Simulation summary

Formula & Space group & System & Functional & Remark & Result \\
\hline
alpha-quartz SiO2 & P3221 & C on O's site next to interstitial H, charge +1, C1 symmetry, atom: the defect's H, with 1 C as neighbours & r2SCAN & - & Einstein wavenumber ν̃_E in the stiffest direction with the remaining atoms held fixed 3000 1/cm; Einstein-oscillator wavenumber ν̃_E for one atom vibrating along its second-stiffest axis in an otherwise rigid lattice 973 1/cm; lowest vibrational wavenumber from the single-atom partial Hessian (all other atoms frozen) 619 1/cm \\
copper impurity at the CSL Σ5 (210)[001] symmetric tilt boundary in fcc rhodium & - & substitutional at a Rh site 3.7 Å from the GB plane, one solute per 0.81 nm² & r2SCAN & this method missed its lab check & E$_{seg}$ relative to a substitutional site in bulk Rh (negative if bound) -0.15 eV \\
non-crystalline In-Ga oxide of metal composition In:Ga = 3:1 & - & O atom (bonded to 1 In and 2 Ga; 2.74 Å from the defect) at an O vacancy (charge +2; the missing O was bonded to 2 In and 1 Ga; nearest metals In at 2.4 Å, In at 2.5 Å, Ga at 3.0 Å, In at 3.2 Å and Ga at 3.4 Å) & r2SCAN & not checked against measurements; a learned potential made the glass; without the cell's charged background, about 0.2 eV higher per unit of positive charge; with the core hole its sign may differ & initial-state ΔBE(O 1s) vs. the O mean in the defect-free film 0.14 eV; defect-induced initial-state shift in the O 1s binding energy of the same atom 0.13 eV \\
gas-phase dissociative attachment (e + C$_{2}$H$_{3}$ → CH⁻ + CH$_{2}$) & - & parent molecule: vinyl radical & CCSD(T)//ωB97X-D3(BJ) & not checked against measurements & thermodynamic threshold energy at 0 K 5.79 eV \\
Ta incorporated at one Si lattice site in the surface plane of CoSi(100) with mixed Co–Si termination & - & - & rev-vdW-DF2 & - & Ta z-coordinate relative to the top atoms of the clean slab (positive towards vacuum) 0.23 angstrom; off-center displacement of Ta 0.25 angstrom; Ta–Co nearest-neighbour distance 2.43 angstrom; Ta–Si nearest-neighbour distance 2.71 angstrom; AIM atomic charge q_Ta 0.96 e; largest atomic displacement in the host lattice 0.07 angstrom \\
tetragonal MoSi$_{2}$ & I4/mmm & nickel on the silicon site (NiSi) & r2SCAN & - & QTAIM atomic charge q(Ni) -0.28 e; local magnetic moment on Ni 0.51 Bohr magnetons; defect relaxation volume -0.2 Å³; nearest Ni–Si separation 2.45 angstrom; nearest Ni–Mo separation 2.66 angstrom \\
bixbyite In$_{2}$O$_{3}$ & - & indium vacancy (VIn), charge +2, spin 3/2, on the In site with 6 O at a mean 2.19 Å, about C2 symmetry, nucleus: In with 6 O at 2.13 to 2.20 Å, 2.17 Å from the atom with the most spin, mean of 2 alike & PBEsol on HSE06 geometries & a lower, rearranged state exists; the state is in doubt; the ground state is unsure; not a gapped ground state in this method & e²Qq/h of ¹¹⁵In -116 MHz; ∫(ρ↑ − ρ↓) dV over the atom's Voronoi cell -0.003 electrons \\
amorphous indium gallium zinc oxide with an atomic ratio of In:Ga:Zn = 4:2:3 & - & Ga atom (bonded to 5 O; 3.74 Å from the defect) at an O vacancy holding one H (charge -1; as H on metal; the missing O was bonded to 3 In and 1 Zn; nearest metals In at 2.2 Å, In at 2.2 Å, Zn at 2.3 Å, In at 2.3 Å and Ga at 3.2 Å) & LAK on r2SCAN geometries & such values missed their lab check; a learned potential made the glass; it may ionize in a larger cell; metals trap two of the electrons, and in HSE06 such forms are almost never as stable as charge +1 & nuclear quadrupole coupling constant C_Q of ⁷¹Ga -8.0 MHz \\
a-InGaZnO$_{4}$ (cooling rate 3 K/ps) & - & O atom (bonded to 1 In and 2 Ga; 3.93 Å from the defect) at interstitial H (charge +1; as a hydroxyl; nearest metals Ga at 2.3 Å, In at 2.5 Å, In at 2.8 Å, In at 3.1 Å and Zn at 3.2 Å) & LAK on r2SCAN geometries & such values missed their lab check; a learned potential made the glass & oxygen-17 quadrupolar coupling C_Q 2.21 MHz \\
freestanding (010)-oriented Hf$_{0.5}$Zr$_{0.5}$O$_{2}$ thin film 6 cation layers thick, cut from the ferroelectric orthorhombic Pca2_1 phase & - & c-axis polarization, alternating hafnium and zirconium planes, HF uptake of 2 per 27 Å² per side & LDA on r2SCAN+rVV10 geometries & not checked against measurements; sensitive to the arrangement of H & absolute electrostatic potential energy difference between the vacuum regions on either side of the slab 0.00 eV \\
sinoite (Si$_{2}$N$_{2}$O) & - & lithium interstitial (Li$_{i}$), at the energy minimum of the migration path & HSE06 & not checked against measurements & relaxation volume for q = +1, E$_{F}$ at the VBM -6.9 Å³; relaxation volume in charge state +1 with the Fermi level at the conduction band minimum 2.4 Å³ \\
monoclinic HfO2 & P21/c & Si on Hf's site next to interstitial H, in its lowest form at each charge & r2SCAN & not checked against measurements & relaxation volume for q = -1, E$_{F}$ at the VBM 10.1 Å³; relaxation volume in charge state -1 with the Fermi level at the conduction band minimum 9.3 Å³; gradient of formation energy against tensile biaxial strain, (001) plane, charge -1, p-type limit (E$_{F}$ at VBM) -98 meV/%; ∂E$_{form}$/∂ε for [100] uniaxial loading with free lateral relaxation, tensile strain positive, charge -1, Fermi energy at the VBM -112 meV/% \\
amorphous indium gallium zinc oxide with an atomic ratio of In:Ga:Zn = 2:1:1 & - & Zn atom (bonded to 4 O; 3.61 Å from the defect) at an O vacancy (charge +2; the missing O was bonded to 3 In and 1 Zn; nearest metals In at 2.4 Å, Zn at 2.5 Å, In at 2.6 Å, In at 2.6 Å and In at 3.4 Å) & LAK on r2SCAN geometries & such values missed their lab check; a learned potential made the glass & ⁶⁷Zn quadrupole coupling C_Q (eQV_zz/h) 25.7 MHz \\
cubic RuAl & Pm$\bar{3}$m & sheared along [1$\bar{1}$1] on (110), cell otherwise free to relax & PBEsol & the same calculation in r2SCAN missed its lab check; in r2SCAN an instability sets in before the peak & ideal shear strength (ISS) taken as the first peak in true stress 17.9 GPa \\
isolated neutral Ni–In atom pair & - & lowest electronic state obtained, classical binary collision, repulsive part of the potential only, energy in the centre-of-mass frame & scalar-relativistic LDA & not checked against measurements & transport cross-section σ$_{tr}$ at E = 100 eV 4.28 Å²; transport cross-section σ$_{tr}$ at E = 300 eV 2.72 Å²; transport cross-section σ$_{tr}$ at E = 1000 eV 1.47 Å²; transport cross-section σ$_{tr}$ at E = 3000 eV 0.790 Å² \\
surface reaction Al(C$_{2}$H$_{5}$)$_{3}$Cl(ads) + CoCl(ads) → Al(C$_{2}$H$_{5}$)$_{2}$Cl(ads) + Co(C$_{2}$H$_{5}$)Cl(ads) on Al/Co-terminated CoAl(110) & - & - & harmonic transition-state theory on r2SCAN+rVV10//rev-vdW-DF2 & the same calculation in rev-vdW-DF2 missed its lab check on barriers; the energy of spin polarization is rev-vdW-DF2's; the program warned about an electronic state; may be too high, as its change with spin is borrowed; the path may rise further; the barrier may be far too high, as the path may not begin at the reactant's lowest pose; only an estimate, as no saddle converged; the slab's lower magnetic state isn't used; further bonds break past the saddle & log10 k$_{fwd}$ (s⁻¹ per site, unit coverages) at 200 °C -1.5; log10 k$_{fwd}$ (s⁻¹ per site, unit coverages) at 300 °C 1.4; log10 k$_{fwd}$ (s⁻¹ per site, unit coverages) at 400 °C 3.4; log10 of the reverse rate constant in s⁻¹ at 300 °C, per site at unit coverages -3.2 \\
clean Si$_{0.25}$Ge$_{0.75}$(001)-(2×1) surface, pseudomorphically strained to Si (−3.0% strain) & - & reaction BH3(g) → BH2* + H* (dissociative adsorption) at the two atoms of one dimer (bare Si and bare Si), 2.36 nm² surface cell & rev-vdW-DF2//r2SCAN+rVV10 & not checked against measurements; one random arrangement of the alloy & E$_{ads}$ before reaction (negative = bound) -1.83 eV; reaction energy from separated reactants to product -1.79 eV \\
Ga$_{2}$O$_{3}$ with an amorphous structure & - & O atom (bonded to 3 Ga; 3.54 Å from the defect) at interstitial H (charge -1; as H on metal; nearest metals Ga at 1.5 Å, Ga at 2.9 Å, Ga at 2.9 Å, Ga at 3.0 Å and Ga at 3.3 Å) & LAK on r2SCAN geometries & such values missed their lab check; a learned potential made the glass; usually not the lowest form at this charge & oxygen-17 quadrupolar coupling C_Q 5.61 MHz \\
Ru(0001) (clean surface) & - & MoO2Cl2 adsorbed on a full inhibitor layer of butylphosphonic acid (bound by BuPO3H2 → PC4H10O3* + ½ H2; 5.7 per nm²), 1.57 nm² supercell & r2SCAN+rVV10 & not checked against measurements; the adsorbed precursor is ionized, so this holds only at about one per cell; the reference layer relaxed to a lower form & molecular E$_{ads}$, negative for exothermic adsorption -0.83 eV \\
HfCp2Cl2 adsorbed on diamond(100)-(2×1), with one H on each dimer atom & - & coverage 0.99 per nm², intact & r2SCAN+rVV10 & - & shortest nonbonded Cl···H distance between adsorbate Cl and surface H 2.88 angstrom; largest change in Hf-Cl bond length on adsorption 0.015 angstrom \\
hexagonal Al$_{3}$Ir & P6$_{3}$/mmc & - & RPBE & not checked against measurements; the lattice has imaginary phonons at 295 K in one or more functionals & ρλ along the a axis at constant λ 31.3 ×10⁻¹⁶ Ω m²; product of bulk resistivity and electron mean free path for current along c, with constant mean free path 17.2 ×10⁻¹⁶ Ω m²; direction-averaged ρ₀λ product (constant mean free path approximation) 24.6 ×10⁻¹⁶ Ω m² \\
prereactive complex for MoO$_{2}$Br$_{2}$(g) + Si(OH)(OSiH$_{3}$)$_{3}$(g) → MoO(OSi(OSiH$_{3}$)$_{3}$)(OH)Br$_{2}$(g) & - & singlet; second reactant: a molecular model of a lone silanol; surface modeled: silica & ωB97X-D3(BJ) & - & S − ΣS(free reactants) at 298 K, 1 bar -201.0 J/(mol K); net Hirshfeld charge on the first reactant moiety -0.02 e \\
SiH$_{3}$(NiPr$_{2}$) on an otherwise clean Cu(111) surface & - & 1.14 intact molecules per nm² & rev-vdW-DF2 & the same calculation in r2SCAN+rVV10 missed its lab check; at best metastable, as a reacted form is lower in r2SCAN+rVV10 & adsorbate binding energy E$_{b}$ (more negative = stronger binding) -0.80 eV \\
the reaction cyclo[CH(O)CHCH2CH2CHCH]* → chd* + O* on Ir(211) & - & chd: 1,3-cyclohexadiene & harmonic transition-state theory on RPBE//rev-vdW-DF2 & - & log₁₀ of the forward rate constant k$_{f}$ (s⁻¹) at 200 °C 0.6; log₁₀ of the forward rate constant k$_{f}$ (s⁻¹) at 300 °C 2.8; log₁₀ of the forward rate constant k$_{f}$ (s⁻¹) at 400 °C 4.3; log10 of the reverse rate constant in s⁻¹ at 300 °C, per site at unit coverages -12.6 \\
the reaction CHCCCHC* → CHCC* + CHC* on Si-terminated C49-TiSi2(021) (axes a < c < b) & - & - & harmonic transition-state theory on optB88-vdW//rev-vdW-DF2 & the same calculation in rev-vdW-DF2 missed its lab check on barriers & log10 of the reverse rate constant in s⁻¹ at 300 °C, per site at unit coverages 4.5 \\
SiICH$_{2}$CHCH$_{2}$* → CH$_{2}$CHCH$_{2}$* + SiI* on Ni-terminated δ-Ni$_{2}$Si(100) (b < a < c) & - & - & RPBE//rev-vdW-DF2 & the saddle has no imaginary mode on a rigid slab; an earlier saddle may be higher & forward activation barrier from the adsorbed reactant 0.83 eV \\
amorphous indium gallium zinc oxide with an atomic ratio of In:Ga:Zn = 2:1:2 & - & O atom (bonded to 1 In and 2 Zn; to 1 In, 1 Ga and 2 Zn without the defect; 3.40 Å from the defect) at interstitial H (charge +1; as a hydroxyl; nearest metals Ga at 2.4 Å, In at 2.4 Å, In at 2.7 Å, Zn at 2.8 Å and Zn at 3.0 Å) & HSE06 on r2SCAN geometries & such values missed their lab check; a learned potential made the glass & oxygen-17 quadrupolar coupling C_Q 4.18 MHz \\
gas-phase dissociative ionization e⁻ + GaEtCl2 → GaEtCl + Cl⁺ + 2 e⁻ & - & - & PBE0-D3(BJ)//ωB97X-D3(BJ) & not checked against measurements & thermodynamic threshold energy at 0 K 17.27 eV \\
wurtzite Al$_{0.75}$Sc$_{0.25}$N doped with Zr (6.25% of cation sites), charge-compensated by cation vacancies (2.08% of cation sites) & - & (0001) film, 0% biaxial strain, one Al$_{32}$Sc$_{12}$Zr$_{3}$N$_{48}$ SQS, single-domain & r2SCAN+rVV10 & not checked against measurements & piezoelectric constant e$_{33}$ 2.69 C/m2; piezoelectric constant e$_{31}$ -0.67 C/m2; piezoelectric constant e$_{15}$ -0.22 C/m2; piezoelectric stress constant e$_{31}$,f of a clamped thin film -2.22 C/m2 \\
formation of Al(CH$_{3}$CH(CH$_{2}$)CH$_{3}$)Br* and Br* from Al(CH$_{3}$CH(CH$_{2}$)CH$_{3}$)Br$_{2}$* on the Al$_{3}$Ti(110) surface terminated by aluminum & - & - & rev-vdW-DF2 & this method puts whole depositions too far uphill & reaction energy for separately adsorbed reactants and products 0.12 eV \\
cubic Mo & Im$\bar{3}$m & B–vacancy complex, vacancies in thermal equilibrium, B$_{2}$H$_{6}$ and H$_{2}$ partial pressures of 1 bar each, neglecting compound formation & PBEsol on rescaled r2SCAN geometries & not checked against measurements; beyond the dilute limit, so only a formal value & log10 of the equilibrium concentration of dissolved B in atoms per host atom at 800 °C -0.9 \\
OH/NH-covered β-Si$_{3}$N$_{4}$(0001), with 6.0 OH nm⁻² and 6.0 NH nm⁻² & - & reaction C4H12NSi* + H2 → C4H13NSi + H* at a full inhibitor layer of bis(dimethylamino)dimethylsilane (bound by SiMe2(NMe2)2 + H* → SiC4H12N* + C2H7N; 2.0 per nm²), 1.50 nm² supercell & HSE06-D3(BJ)//r2SCAN+rVV10 & r2SCAN+rVV10 missed its lab check on layers' densities and losses; the slab has a lower form & activation energy from the adsorbed state 2.59 eV; apparent barrier (transition state vs. separated reactants) 2.54 eV; reaction energy to the adsorbed products, relative to the separated reactants 1.02 eV; overall energy change of reaction from isolated reactants to isolated products 1.64 eV; ΔE$_{des}$ (gaseous product) 0.62 eV \\